Computed values

ordered Mg₀.₅Zn₀.₅O (space group Pmc2₁), zinc-site niobium, alloy with ordered site occupancies / r2SCAN / Bader charge of the Nb atom in charge state +3 2.74 e / Bader charge of the Nb atom in charge state +2 2.36 e / Bader charge of the Nb atom in charge state +1 1.91 e